First-principles data

formula & system & method & remark & result \\
\hline
wurtzite CaO & at zero stress & r2SCAN+rVV10 & not checked against measurements; the wurtzite cell's phonons weren't tested & energy relative to the rock-salt phase 241.4 meV per formula unit \\
α-quartz SiO$_{2}$(0001) with 9.7 geminal OH groups per nm² & etch step (*O)2SiF(OH) + HF(g) + HF(g) → (*O)SiF2(OH) + *OH + HF(g) (HF breaking the Si-O back bond, with a second HF as the proton's relay), in-plane supercell area: 1.44 nm2 & HSE06-D3(BJ)//r2SCAN+rVV10 & r2SCAN+rVV10 missed its lab check on barriers; a higher saddle may lie on the way; the saddle may be that of another motion & activation energy E$_{a}$, referenced to the adsorbed state 1.75 eV; apparent activation barrier relative to the separated reactants 0.66 eV; reverse activation energy from the adsorbed products 1.15 eV; maximum energy climb along the path through desorption, from any state to a later one 1.87 eV \\